Calculated properties

Compound; Symmetry; Case; Functional; Remark; Result
SnMoO4; I41md; W substituting for Mo, 1 in 4; DFT-r2SCAN; "not the ground state; doubtful"; substitution energy -0.05 eV
LaAuCuGa2; #129; (110) surface, 6.5 Å thin film; DFT-r2SCAN; -; calculated band gap 0.00 eV